{"compound": "interstitial N at the MoSi2(110)/TaN(0001) coincidence interface (tetragonal MoSi2, Ta-terminated WC-type TaN)", "system": "most stable site, one solute atom per 0.71 nm², matched at 4:9 surface cells, rotated by 0.1°, TaN strained by 2.8% and 2.5%", "method": "r2SCAN", "remark": "an idealized interface, with no sites tried inside the TaN", "shortest N-Ta distance from the solute [Å]": 2.04, "shortest N-Si distance from the solute [Å]": 2.05, "shortest N-Mo distance from the solute [Å]": 2.11, "Bader charge of the N solute [e]": -1.75, "Voronoi volume VV of solute N [Å³]": 10.2}
{"compound": "180° domain wall on the (31-40) plane in wurtzite ZnS", "system": "an IDB* with a kink every 3½ cells, whose step moves those kinks, at +2% biaxial strain across the polar axis", "method": "HSE06 on r2SCAN+rVV10 geometries", "remark": "not checked against measurements; small changes of the gap are unreliable", "calculated bandgap energy (of a single domain, on the supercell's k-mesh) [eV]": 3.21, "calculated bandgap energy (with the walls, on the supercell's k-mesh) [eV]": 3.20, "E_VBM − E_VBM(single domain) [eV]": 0.03, "conduction band offset relative to a single domain [eV]": 0.02}
{"compound": "bilayer of a-HfO2 on top of a-InGaZn4O7", "system": "Ga atom (bonded to 3 O at 1.86 to 1.90 Å and 1 N at 1.96 Å; bonded to the added N; 0.3 Å into the amorphous InGaZn4O7 from the interface) at an O vacancy with added NH (charge +4; 0.4 Å into the amorphous InGaZn4O7 from the interface) in a stack", "method": "r2SCAN ΔSCF on HSE06 geometries", "remark": "atoms' shifts narrowly missed their lab check; one small model of the interface; includes a wider rearrangement of the stack; atoms move off their sites; the passivant doesn't stay bonded at the defect", "Ga 2p CLS vs. mean BE inside defect-free a-InGaZn4O7 [eV]": 0.40}
{"compound": "an adlayer of EtCp on Si-terminated CoSi2(111)", "system": "1.49 nm² cell", "method": "optB88-vdW//rev-vdW-DF2", "remark": "not checked against measurements", "average formation energy per adsorbate at a coverage of 0.7 nm⁻², relative to gas-phase CH4 and H2 [eV]": 6.32, "average formation energy per adsorbate at a coverage of 1.3 nm⁻², relative to gas-phase CH4 and H2 [eV]": 6.35, "average formation energy per adsorbate at a coverage of 2.0 nm⁻², relative to gas-phase CH4 and H2 [eV]": 6.34, "average formation energy per adsorbate at a coverage of 2.7 nm⁻², relative to gas-phase CH4 and H2 [eV]": 6.41, "average formation energy per adsorbate at a coverage of 4.0 nm⁻², relative to gas-phase CH4 and H2 [eV]": 6.54, "average formation energy per adsorbate at a coverage of 4.7 nm⁻², relative to gas-phase CH4 and H2 [eV]": 6.80}
{"compound": "oxygen vacancy near the interface of silicon (001) with Al2O3", "system": "0.2 Å into the amorphous Al2O3 from interface 1, the upper (001) face of Si against Al2O3, total charge 0, reaction: among the atoms of the O vacancy + H2, a step that breaks Si-Si, Al-O, O-Al, O-Al and H-H and forms Si-H, Si-H, Si-H and Al-H", "method": "HSE06", "remark": "one path at one site in one model; not checked against measurements", "energy difference between final and initial states, E_f − Ei [eV]": 0.59}
{"compound": "adsorbed Nb cluster of size n = 2 on Si(111) whose top Si atoms each carry one H", "system": "lowest form found, including any reaction with the surface", "method": "rev-vdW-DF2", "remark": "the same calculation in r2SCAN+rVV10 missed its lab check; it reacts with the surface, and a lower structure may well be missing", "Eb/n relative to isolated adatoms (positive = attractive) [eV]": 0.94, "excess energy per atom relative to the bulk metal [eV]": 2.48}
{"compound": "Si2Cl6/fluorinated w-ZnO(10-10) (11.9 F nm⁻²)", "system": "coverage 0.75 per nm², reacted: split into Si2Cl4 (on F and O) and 2 × Cl (on Zn), 2 Si-Cl bonds opened", "method": "rev-vdW-DF2//r2SCAN+rVV10", "remark": "not checked against measurements; the surface is metastable, as it has a lower form; other products may be lower", "energy change on reactive adsorption of the gas-phase molecule (negative if exothermic) [eV]": -1.35}
{"compound": "beryllium- and tungsten-doped TiO2 anatase (1 Be and 1 W in place of titanium in 8 formula units)", "system": "lowest arrangement found, stress-free, space group P1, the ideal anatase cell's axes a ≤ b", "method": "LDA", "remark": "the same calculation in PBEsol on the r2SCAN+rVV10 structure missed its lab check", "ion-clamped dielectric constant in the a direction": 6.23, "high-frequency dielectric constant along b": 6.36, "ε^∞_cc": 5.83}
{"compound": "the gas-phase reaction Zr(MeCp)Et3 → Zr(MeCp)Et2 + Et", "method": "ωB97M(2)//PBE0-D3(BJ)", "remark": "not checked against measurements", "DH_298 (bond dissociation enthalpy) [kJ/mol]": 264.2}
{"compound": "one Ni atom on a perfect, vacancy-free 1T-ZrS2 ML sheet (freestanding)", "system": "at the transition state for passing through", "method": "r2SCAN+rVV10", "out-of-plane distance from the center plane of the sheet [Å]": 0.35, "net atomic charge of Ni from Bader analysis [e]": 0.07, "μ_Ni (Hirshfeld) [μB]": 0.00, "net magnetic moment (spin) [μB]": 0, "r_min(Ni–S) [Å]": 2.12, "r_min(Ni–Zr) [Å]": 2.42}
{"compound": "surface reaction Zn(C2H5)(ads) + RuF5(ads) → Zn(C2H5)F(ads) + RuF4(ads) on Ru(0001)", "method": "rev-vdW-DF2", "remark": "this method missed its lab check; further bonds break past the saddle", "activation barrier from reactants adsorbed at infinite separation [eV]": 0.08}
{"compound": "InCp adsorbed on α-cristobalite SiO2(101) with 4.9 single silanols per nm²", "system": "coverage 0.61 per nm², intact", "method": "r2SCAN+rVV10", "smallest interatomic distance between non-bonded adsorbate C and surface H atoms [Å]": 2.30, "largest In-C bond length change upon adsorption [Å]": 0.062}